alpha′-digallium trisulfide(010) surface [#9], d_slab = 13.1 Å
functional: AM05
electron affinity χ: 4.09 eV

Cu2SnS3 [Cc], (010) surface, 17.1 Å film
functional: PBE+D3(BJ)
electron affinity χ: 4.87 eV

Sb2TeSe2, two-dimensional (2D) nanosheet
functional: PBE+D3
electron affinity χ: 4.34 eV

A-type gadolinium(III) oxide(0001) surface, d_slab = 6.0 Å
functional: DFT (PBE)
electron affinity χ: 2.98 eV
measured: Gd2O3 (Ia-3): electron affinity 2.5 eV

diamond cubic elemental silicon(001) surface, H-terminated 5.4 Å slab
functional: WC
electron affinity χ: 3.46 eV

CsKSnCl6 [F-43m], (110) surface, 3.7 Å film
functional: DFT (PBE)
electron affinity χ: 4.07 eV

SnGePCl [Pmn21], sheet, 1 layer
functional: r2SCAN+rVV10
electron affinity χ: 4.48 eV

tungsten(IV) sulfide, two-dimensional (2D) nanosheet
functional: HSE06 hybrid DFT
electron affinity χ: 3.63 eV

orthorhombic FeTeS(100) surface [#31], d_slab = 3.6 Å
functional: LAK
remark: doubtful
electron affinity χ: 4.62 eV

corundum-type gallia(0001) surface, d_slab = 4.5 Å
functional: PBE0@PBE
electron affinity χ: 2.96 eV
measured: Ga2O3 (C2/m): electron affinity 4 eV

monoclinic FePtSi2(001) surface [#4], d_slab = 4.7 Å
functional: DFT (PBE)
remark: doubtful
electron affinity χ: 4.94 eV

rhombohedral PbSnSe2(11-20) surface [#166], d_slab = 8.7 Å
functional: r2SCAN meta-GGA
electron affinity χ: 3.62 eV

trigonal Rb2LiRhCl6(10-10) surface [#164], d_slab = 11.9 Å
functional: PBE0@PBE
electron affinity χ: 2.62 eV

rock-salt zinc monoxide(001) surface, d_slab = 6.4 Å
functional: DFT (PBE)
electron affinity χ: 4.27 eV
measured: ZnO (P63mc): electron affinity 4.3 eV (quoted as conduction band energy)

orthorhombic ordered Cd0.5Hg0.5Te(110) surface [#26], d_slab = 4.0 Å
functional: HSE06 hybrid DFT
electron affinity χ: 3.66 eV

CuPt-type GaAs0.5Sb0.5(11-20) surface, d_slab = 4.2 Å
functional: DFT (PBEsol)
electron affinity χ: 3.84 eV